r2SCAN run on Ag₂SnSe₂Te(010) surface (space group Cmc2₁), film thickness 11.3 Å finished: electron affinity χ = 4.6 eV
OFR2 run on AuN₂Se (space group P1̄) (remark: doubtful) finished: me* = 0.90 m_0